Simulation summary

## Ru5Mg2B4 (Pbam, #55), r2SCAN-optimized geometry with lattice parameters c < a < b
HSE06 + Boltzmann transport with a constant mean free path results
remark: the same calculation in r2SCAN missed its lab check; so anisotropic that a polycrystal's value can lie far from the mean
apparent carrier concentration from the magnitude of the mean Hall coefficient at 295 K: 7.13 ×10²² cm⁻³
Hall mobility per nanometre of carrier mean free path (T = 295 K): 0.388 cm2/V·s

## NiScGe (Pnma, #62), after r2SCAN structural relaxation, unit cell with b < a < c
r²SCAN + spin-orbit coupling + Boltzmann transport with a constant mean free path results
remark: the same calculation in r2SCAN missed its lab check; so anisotropic that a polycrystal's value can lie far from the mean
apparent carrier concentration from the magnitude of the mean Hall coefficient at 295 K: 2.16 ×10²² cm⁻³
Hall mobility per nanometre of carrier mean free path (T = 295 K): 1.71 cm2/V·s

## YCBr (C2/m, #12), after r2SCAN structural relaxation, unit cell with b < a < c
LAK + Boltzmann transport with a constant mean free path results
remark: the same calculation in r2SCAN missed its lab check; without dispersion, so weakly bound layers or chains may lie too far apart; so anisotropic that a polycrystal's value can lie far from the mean; numerically unsure, as it hardly conducts in one direction
apparent carrier concentration from the magnitude of the mean Hall coefficient at 295 K: 1.13 ×10²² cm⁻³

## AlHfAu2 (Fm-3m, #225), r2SCAN-relaxed structure
HSE06 + Boltzmann transport with a constant mean free path results
remark: the same calculation in r2SCAN missed its lab check; the lattice has imaginary phonons at 295 K in one or more functionals
apparent carrier concentration from the magnitude of the mean Hall coefficient at 295 K: 1.51 ×10²² cm⁻³
Hall mobility per nanometre of carrier mean free path (T = 295 K): 3.03 cm2/V·s

## pyrite-type PdSb2, r2SCAN-relaxed structure
r²SCAN + Boltzmann transport with a constant mean free path results
remark: this method missed its lab check; the bands' parts of the mean Hall coefficient nearly cancel, so unequal scattering could change even its sign
apparent carrier concentration from the magnitude of the mean Hall coefficient at 295 K: 0.849 ×10²² cm⁻³
Hall mobility per nanometre of carrier mean free path (T = 295 K): 2.40 cm2/V·s

## Cu4Zr3Si2 (P-62m, #189), r2SCAN-relaxed structure
r²SCAN + spin-orbit coupling + Boltzmann transport with a constant mean free path results
remark: the same calculation in r2SCAN missed its lab check
apparent carrier concentration from the magnitude of the mean Hall coefficient at 295 K: 0.917 ×10²² cm⁻³
Hall mobility per nanometre of carrier mean free path (T = 295 K): 2.18 cm2/V·s

## Al6Ru (Cmcm, #63), after r2SCAN structural relaxation, unit cell with b < a < c
r²SCAN + spin-orbit coupling + Boltzmann transport with a constant mean free path results
remark: the same calculation in r2SCAN missed its lab check; so anisotropic that a polycrystal's value can lie far from the mean
apparent carrier concentration from the magnitude of the mean Hall coefficient at 295 K: 2.34 ×10²² cm⁻³
Hall mobility per nanometre of carrier mean free path (T = 295 K): 1.07 cm2/V·s

## Ni12Y2P7 (P-6, #174), r2SCAN-relaxed structure
r²SCAN + spin-orbit coupling + Boltzmann transport with a constant mean free path results
remark: the same calculation in r2SCAN missed its lab check; so anisotropic that a polycrystal's value can lie far from the mean
apparent carrier concentration from the magnitude of the mean Hall coefficient at 295 K: 1.30 ×10²² cm⁻³
Hall mobility per nanometre of carrier mean free path (T = 295 K): 1.71 cm2/V·s